Simulation summary

Ga2Al2GeO8 [#12] by DFT (PBEsol) => transverse speed of sound in a polycrystal 4.192 km/s, elastic Debye temperature 635.0 K
Ge2SSe [#166] by PET-MAD-S 1.6 (machine-learned potential) => shear modulus (Hill average) 35.82 GPa, Young's modulus (Hill average) 88.96 GPa, elastic constant C11 102.9 GPa, elastic constant C12 26.95 GPa, elastic constant C13 42.63 GPa, elastic constant C33 86.67 GPa
Y-Pt-Bi compound Y5Pt2Bi [#140], fixed Y5Ni2Bi cell by DFT (PBEsol) (remark: doubtful: the average over energy may be far from the value at the Fermi level itself, and can even change the other way) => density of states within about 0.4 eV of the Fermi level 0.905 states/eV per atom
Sb2GaP3 [#44] by DFT (PBEsol) => bulk modulus 28 GPa